{"compound": "PtMn", "space_group": "P4/mmm, no. 123", "method": "HSEsol", "net magnetization [Bohr magnetons per atom]": 0.00}
{"compound": "FeGa", "space_group": "Pm-3m, no. 221", "system": "cell parameters taken from FeAl", "method": "SCAN", "net magnetization [Bohr magnetons per atom]": 0.99}